[ωB97M-V/SMD//B3LYP-D4] HBr-mediated Al–Sb bond scission in the AlSb model cluster AlCl2(H2O)-SbH2 in water, explicit solvation by 3 extra waters, 1 molar etchant in preassociated form, direct channel, not via an adduct (remark: this method missed its lab check; the metal has fewer neighbors than in many solids, so may react far more easily than its film; the metal may hold too few waters; ωB97M-V's barriers on metals are below measured ones): gas-phase ΔE_el part of the activation Gibbs energy at 25 °C = 27.5 kJ mol⁻¹, continuum solvation component of the Gibbs free energy barrier at 25 °C = 23.7 kJ mol⁻¹, ZPE part of the Gibbs barrier (25 °C) = -0.1 kJ mol⁻¹, thermal enthalpy term ΔH‡_therm of the Gibbs energy of activation at 25 °C = -3.5 kJ mol⁻¹, −TΔS‡ at 25 °C = 9.0 kJ mol⁻¹
[ωB97M-V/SMD//B3LYP-D4] Si-N cleavage reaction in silicon nitride wet etching by aqueous HF2⁻ (model cluster Si(NH2)3-NH2), extra explicit waters: 2, etchant: 1 M, mechanism: associative (remark: this method missed its lab check; ωB97M-V's Si-N barriers are far below those from measured etch rates): gas-phase ΔE_el part of the activation Gibbs energy at 25 °C = 21.9 kJ mol⁻¹, continuum solvation component of the Gibbs free energy barrier at 25 °C = -42.2 kJ mol⁻¹, ZPE part of the Gibbs barrier (25 °C) = 15.9 kJ mol⁻¹, thermal enthalpy term ΔH‡_therm of the Gibbs energy of activation at 25 °C = 1.2 kJ mol⁻¹, −TΔS‡ at 25 °C = 45.5 kJ mol⁻¹
[ωB97M-V/SMD//B3LYP-D4] aqueous reaction of H2PO4⁻ with the borosilicate glass model cluster Si(OH)3-OB(OH)3⁻ to break the Si-O bond, extra explicit waters: 3, etchant: 1 M, mechanism: associative (remark: this method missed its lab check; continuum solvation is poor at so high a charge): gas-phase ΔE_el part of the activation Gibbs energy at 25 °C = 47.3 kJ mol⁻¹, continuum solvation component of the Gibbs free energy barrier at 25 °C = 6.0 kJ mol⁻¹, ZPE part of the Gibbs barrier (25 °C) = -5.9 kJ mol⁻¹, thermal enthalpy term ΔH‡_therm of the Gibbs energy of activation at 25 °C = -2.1 kJ mol⁻¹, −TΔS‡ at 25 °C = 6.5 kJ mol⁻¹
[ωB97M-V/SMD//B3LYP-D4] the aqueous cleavage of the Si-N bond of SiF3-N(CH3)2 (a cluster model of SiCN) by F⁻, 3 further explicit waters, etchant at 1 mol/L, associative path (remark: this method missed its lab check; rough, as its top isn't a saddle; ωB97M-V's Si-N barriers are far below those from measured etch rates): gas-phase ΔE_el part of the activation Gibbs energy at 25 °C = -11.5 kJ mol⁻¹, continuum solvation component of the Gibbs free energy barrier at 25 °C = -11.2 kJ mol⁻¹, ZPE part of the Gibbs barrier (25 °C) = 8.9 kJ mol⁻¹, thermal enthalpy term ΔH‡_therm of the Gibbs energy of activation at 25 °C = 1.0 kJ mol⁻¹, −TΔS‡ at 25 °C = 52.5 kJ mol⁻¹
[ωB97M-V/SMD//B3LYP-D4] cleavage of the Si–O bond by aqueous OH⁻ in the SiF3-OSiH3 cluster model of SiO2, extra explicit waters: 4, etchant: 1 M, mechanism: associative (remark: this method missed its lab check): gas-phase ΔE_el part of the activation Gibbs energy at 25 °C = 100.2 kJ mol⁻¹, continuum solvation component of the Gibbs free energy barrier at 25 °C = -41.6 kJ mol⁻¹, ZPE part of the Gibbs barrier (25 °C) = -1.5 kJ mol⁻¹, thermal enthalpy term ΔH‡_therm of the Gibbs energy of activation at 25 °C = -6.3 kJ mol⁻¹, −TΔS‡ at 25 °C = 15.0 kJ mol⁻¹
[ωB97M-V/SMD//B3LYP-D4] wet-etch step in which aqueous OH⁻ and N(CH3)4⁺ together break the Ge-Si bond of the SiGe model Ge(SiH3)3-SiH3, explicit solvation by 3 extra waters, 1 molar etchant in preassociated form, direct channel, not via an adduct (remark: this method missed its lab check; ωB97M-V's barriers for Ge and SiGe are far above those from measured etch rates): gas-phase ΔE_el part of the activation Gibbs energy at 25 °C = 42.5 kJ mol⁻¹, continuum solvation component of the Gibbs free energy barrier at 25 °C = 32.5 kJ mol⁻¹, ZPE part of the Gibbs barrier (25 °C) = -4.1 kJ mol⁻¹, thermal enthalpy term ΔH‡_therm of the Gibbs energy of activation at 25 °C = -0.5 kJ mol⁻¹, −TΔS‡ at 25 °C = 57.1 kJ mol⁻¹
[ωB97M-V/SMD//B3LYP-D4] aqueous cleavage of the Si-O bond of Si(CH2CH2CF3)(CH3)2-OSiH3 (a cluster model of a silylated oxide or low-k film) by water (helped by H3PO4), 3 additional explicit water molecules, 1 M etchant, direct pathway without adduct formation (remark: this method missed its lab check): gas-phase ΔE_el part of the activation Gibbs energy at 25 °C = 42.2 kJ mol⁻¹, continuum solvation component of the Gibbs free energy barrier at 25 °C = -12.3 kJ mol⁻¹, ZPE part of the Gibbs barrier (25 °C) = 10.3 kJ mol⁻¹, thermal enthalpy term ΔH‡_therm of the Gibbs energy of activation at 25 °C = -1.7 kJ mol⁻¹, −TΔS‡ at 25 °C = 63.6 kJ mol⁻¹
[ωB97M-V/SMD//B3LYP-D4] the aqueous cleavage of the Si-Br bond of Si(SiH3)3-Br (a cluster model of silicon after a halogen's etch) by F⁻, no further explicit waters, etchant at 1 mol/L, direct path with no adduct (remark: this method missed its lab check; rough, as its top isn't a saddle; with so few waters the barrier may be far off): gas-phase ΔE_el part of the activation Gibbs energy at 25 °C = -95.2 kJ mol⁻¹, continuum solvation component of the Gibbs free energy barrier at 25 °C = 89.0 kJ mol⁻¹, ZPE part of the Gibbs barrier (25 °C) = 1.4 kJ mol⁻¹, thermal enthalpy term ΔH‡_therm of the Gibbs energy of activation at 25 °C = 0.1 kJ mol⁻¹, −TΔS‡ at 25 °C = 24.0 kJ mol⁻¹
[ωB97M-V/SMD//B3LYP-D4] aqueous cleavage of the Si-Sb bond of SiH2(OH)-SbH2 (a cluster model of antimony-doped silicon) by water (helped by NH3), extra explicit waters: 3, etchant: 1 M, mechanism: associative (remark: this method missed its lab check): gas-phase ΔE_el part of the activation Gibbs energy at 25 °C = 18.1 kJ mol⁻¹, continuum solvation component of the Gibbs free energy barrier at 25 °C = -34.4 kJ mol⁻¹, ZPE part of the Gibbs barrier (25 °C) = 15.9 kJ mol⁻¹, thermal enthalpy term ΔH‡_therm of the Gibbs energy of activation at 25 °C = -3.6 kJ mol⁻¹, −TΔS‡ at 25 °C = 58.7 kJ mol⁻¹